| Crystal | System | Functional | Remark | Isotropic ¹⁷⁵Lu hyperfine coupling a [MHz] | Axial ¹⁷⁵Lu hyperfine coupling b (A∥ = a + 2b) [MHz] |
|---|---|---|---|---|---|
| monoclinic HfO2 | Lu–Lu complex (Lu_Hf–Lu_Hf), charge -1, spin 1/2, about C1 symmetry, nucleus: Lu with 7 O at 2.16 to 2.29 Å, part of the defect, 2.23 Å from the atom with the most spin | DD-PBE0 on HSE06 geometries | this charge is never the stable one; the isotropic part lacks core polarization | -33.8 | -1.02 |